DFT results

Task: estimate the PET-OMat-S (machine-learned potential) result for Sb2FeGaO6 (R3, rhombohedral) (-1% (0001) biaxial strain).
Answer: E(ε) − E(0) 1.972 meV/atom and average in-plane normal stress (+ tensile, − compressive) -2.425 GPa

Q: What does MACE-MPA-0 (machine-learned potential) give for EuZn2PAs (P3m1, trigonal)?
A: The formation enthalpy is -0.72 eV per atom.